First-principles data

Sc$_{6}$MgNi$_{2}$ intermetallic (space group Immm) was studied in DFT-r2SCAN, where its N_3d(E$_{F}$) of Sc in states/(eV·Sc atom) equals 1.32 and its N_3d(E$_{F}$) of Ni in states/(eV·Ni atom) equals 0.36.
Within DFT-r2SCAN, ordered Zr$_{0.25}$Ti$_{0.75}$N (space group Pm$\bar{3}$m) is found to have a N_4d(E$_{F}$) of Zr in states/(eV·Zr atom) of 0.31, a N_3d(E$_{F}$) of Ti in states/(eV·Ti atom) of 0.83 and a N_2p(E$_{F}$) of N in states/(eV·N atom) of 0.11.
La$_{3}$AgSn intermetallic (space group C2/m) was studied in DFT-r2SCAN, where its N_5d(E$_{F}$) of La in states/(eV·La atom) equals 0.99, its N_4f(E$_{F}$) of La in states/(eV·La atom) equals 0.10, its N_4d(E$_{F}$) of Ag in states/(eV·Ag atom) equals 0.051, its N_5s(E$_{F}$) of Sn in states/(eV·Sn atom) equals 0.020 and its N_5p(E$_{F}$) of Sn in states/(eV·Sn atom) equals 0.26.
the yttrium rhodium tin arsenide Y$_{3}$Rh$_{9}$Sn$_{3}$As$_{2}$ (space group P$\bar{6}$2m) was studied in DFT-r2SCAN, where its N_4d(E$_{F}$) of Y in states/(eV·Y atom) equals 0.37, its N_4d(E$_{F}$) of Rh in states/(eV·Rh atom) equals 0.34, its N_5s(E$_{F}$) of Sn in states/(eV·Sn atom) equals 0.084, its N_5p(E$_{F}$) of Sn in states/(eV·Sn atom) equals 0.19, its N_4s(E$_{F}$) of As in states/(eV·As atom) equals 0.072 and its N_4p(E$_{F}$) of As in states/(eV·As atom) equals 0.23.